Computed values

crystal  space group  case  theory  remark  distance between the Au-Au neighbours that the load stretches most (at 25% tensile strain) [Å]  distance between the Au-Au neighbours that the load stretches most (at 27.5% tensile strain) [Å]  distance between the Au-Au neighbours that the load stretches most (at 30% tensile strain) [Å]  distance between the Au-Au neighbours that the load stretches most (at 32.5% tensile strain) [Å]  distance between the Au-Au neighbours that the load stretches most (at 35% tensile strain) [Å]  distance between the Au-Au neighbours that the load stretches most (at 37.5% tensile strain) [Å]
Au (gold)  Fm-3m  under uniaxial tension along [100], all other stress components relaxed  r²SCAN  past the first instability in r2SCAN  3.219  3.257  3.296  3.335  3.375  3.416